r²SCAN gives TiIrAl in P6_3/mmc, hexagonal a site moments (Ti) of 0.38 μB.